Calculated properties

PBEsol ΔSCF on r2SCAN+rVV10 geometries predicts that a Hf atom (bonded to 4 F, and to 2 O of the surface) of intact adsorbed HfF4 on hydroxylated monoclinic HfO2 (-111) facet with 2.3 terminal OH and 2.3 μ-OH groups per nm² (adsorption density 0.76 nm⁻²) (remark: not checked against measurements; less sure for a transition metal in a compound) has a core-level Hf 4f7/2 binding-energy shift (relative to Hf bonded to 4 F in gaseous HfF4) of -2.95 eV.